formula; symmetry; case; theory; remark; result
V3IrGaTe8; R3m; -; GGA-PBEsol; -; "DOS within ~0.4 eV of E_F 0.538 states/eV per atom; spin polarisation near the Fermi level -23.34 %; largest on-site spin moment 0.516 μB"
Mo13Nb3; Amm2; -; HSE; doubtful; DOS within ~0.4 eV of E_F 0.370 states/eV per atom
Ni3CuBa2P8; P-4m2; [110] axis strained uniaxially by -3.6%; HSE; -; DOS within ~0.4 eV of E_F 0.219 states/eV per atom
Ni2PtRu3; Pmma; in the Fe3PtNi2 lattice; HSE; -; DOS within ~0.4 eV of E_F 0.820 states/eV per atom
Pd2MoTi3; P-3m1; under 16 GPa; MS2; -; DOS within ~0.4 eV of E_F 0.904 states/eV per atom
Mg2In3MnS8; R-3m; at 0.5 GPa; r²SCAN; -; "DOS within ~0.4 eV of E_F 0.144 states/eV per atom; spin polarisation near the Fermi level 99.69 %; largest on-site spin moment 3.969 μB"
HfNiGe; P21/m; -; r²SCAN; doubtful: the average over energy may be far from the value at the Fermi level itself, and can even change the other way; DOS within ~0.4 eV of E_F 0.333 states/eV per atom
Mn8Co10NiPd; I4/mmm; -; r²SCAN; -; "DOS within ~0.4 eV of E_F 0.858 states/eV per atom; spin polarisation near the Fermi level 25.33 %; largest on-site spin moment 3.010 μB"
Mn2Gd2O7; C2/m; [100] axis strained uniaxially by -3.6%; MS-B86bl; -; "DOS within ~0.4 eV of E_F 0.219 states/eV per atom; spin polarisation near the Fermi level 99.79 %; largest on-site spin moment 6.843 μB"
NiCoFe2B4; Cm; -; TM; -; "DOS within ~0.4 eV of E_F 0.426 states/eV per atom; spin polarisation near the Fermi level -7.79 %; largest on-site spin moment 1.054 μB"
AlAg3S4; Pc; -; PBEsol+D3; -; DOS within ~0.4 eV of E_F 0.583 states/eV per atom
Ni7Fe6Pt; P4/mmm; -; r²SCAN; -; "DOS within ~0.4 eV of E_F 0.703 states/eV per atom; spin polarisation near the Fermi level -55.96 %; largest on-site spin moment 2.930 μB"
AlZn2Au8; C2/m; -; r²SCAN; -; "DOS within ~0.4 eV of E_F 0.260 states/eV per atom; polycrystalline shear modulus in the Voigt-Reuss-Hill approximation 14.27 GPa; Young's modulus (Voigt–Reuss–Hill average) 41.11 GPa; Poisson's ratio ν_H in the Hill approximation 0.441; isotropic aggregate V_P 2.939 km s⁻¹; transverse acoustic velocity v_T in polycrystalline form 0.957 km s⁻¹"
Co2Fe; Cmmm; -; GGA-PBEsol; not the ground state; "DOS within ~0.4 eV of E_F 1.660 states/eV per atom; spin polarisation near the Fermi level 2.16 %; largest on-site spin moment 1.939 μB; magnetocrystalline anisotropy energy (positive for an easy axis) -0.026 meV/atom; magnetocrystalline anisotropy energy density (positive for an easy axis) -0.407 MJ/m³; orbital contribution to the magnetic moment of the most magnetic element 0.058 μB"
W3ZrS6Te2; Imm2; +2% uniaxial strain along [001]; optB88-vdW; -; DOS within ~0.4 eV of E_F 0.406 states/eV per atom
Pd10AlGaAs2; I4/mmm; -; SCAN; -; DOS within ~0.4 eV of E_F 0.182 states/eV per atom
Sc6Zr3SO2; C2/m; +2.25% shear strain between [001] and [010]; r²SCAN+SOC; -; DOS within ~0.4 eV of E_F 0.862 states/eV per atom
Sn3ZrS7Te; P3m1; -; vdW-DF2; -; DOS within ~0.4 eV of E_F 0.189 states/eV per atom
Fe2ScBa3O9; P-3m1; -; BEEF-vdW; -; "DOS within ~0.4 eV of E_F 0.279 states/eV per atom; spin polarisation near the Fermi level 3.46 %; largest on-site spin moment 2.719 μB"
SnInSb; Cm; -; LDA; -; DOS within ~0.4 eV of E_F 0.455 states/eV per atom
InCo6Fe5; Immm; +1.6% (001) biaxial strain, out-of-plane dimension fixed; GGA-PBEsol; -; "DOS within ~0.4 eV of E_F 0.816 states/eV per atom; spin polarisation near the Fermi level -57.50 %; largest on-site spin moment 2.849 μB; E_strained − E_unstrained 8.030 meV/atom; average in-plane normal stress (+ tensile, − compressive) 6.808 GPa"
In3NiSc4; P4/mmm; non-spin-polarized; GGA-PBEsol; -; "DOS within ~0.4 eV of E_F 0.757 states/eV per atom; ΔE relative to the ferromagnetic (FM) start 0.00 meV per Ni atom"
ordered Hf0.75Zr0.25Sb0.5As0.5; P-3m1; P-3m1 configuration, 20% heteroatomic pairs; optPBE-vdW; -; DOS within ~0.4 eV of E_F 0.294 states/eV per atom
ZrW2MoSe3S5; Pm; +1% uniaxial strain along [100], other dimensions held; HSE06+D3(BJ); doubtful: the average over energy may be far from the value at the Fermi level itself, and can even change the other way; DOS within ~0.4 eV of E_F 0.156 states/eV per atom
Al4Rh2Mn; P4/mmm; -; r²SCAN; -; "DOS within ~0.4 eV of E_F 0.371 states/eV per atom; polycrystalline shear modulus in the Voigt-Reuss-Hill approximation 61.88 GPa; Young's modulus (Voigt–Reuss–Hill average) 161.4 GPa; elastic constant C11 252.6 GPa; elastic constant C12 29.23 GPa; elastic constant C13 116.7 GPa"
AuZrSb; Pnma; -; r²SCAN; -; DOS within ~0.4 eV of E_F 0.406 states/eV per atom
NiSbO2; C2221; spins alternating (100) planes; LDA; -; "DOS within ~0.4 eV of E_F 0.380 states/eV per atom; largest on-site spin moment 0.828 μB"
ordered WPtS3Te0.5Se0.5; Cm; -; vdW-DF; -; DOS within ~0.4 eV of E_F 0.348 states/eV per atom
TaVS4; P-1; -; r²SCAN+SOC; doubtful: the average over energy may be far from the value at the Fermi level itself, and can even change the other way; DOS within ~0.4 eV of E_F 0.581 states/eV per atom
FeBa2O5; I4mm; magnetic ordering: UUD; GGA-PBEsol; doubtful: the average over energy may be far from the value at the Fermi level itself, and can even change the other way; DOS within ~0.4 eV of E_F 0.451 states/eV per atom
RuPN; Cm; -; LAK; -; DOS within ~0.4 eV of E_F 0.232 states/eV per atom
ordered HfZr0.25Ti0.75O; Cm; biaxially strained by +0.8% in the (010) plane; TM; -; DOS within ~0.4 eV of E_F 0.347 states/eV per atom